IrGeSe (P21), (001) surface, 14.2 Å film by OFR2 -> calculated band gap 0.0 eV